DFT results

Formula  Space group  System  Method  Nearest Ar–Ti separation [Å]  Nearest Ar–Al separation [Å]  off-center displacement of Ar from the vacancy at the nearest ideal Al site [Å]
Ti2AlC  P63/mmc, No. 194  Ar_i diffusion, on the way Ar takes a site of Al and pushes that atom out, at the highest saddle for diffusion within the (001) plane, Ar next to 2 Ti and 3 Al, host Al displaced off the lattice sites  DFT-r2SCAN  2.51  2.87  0.89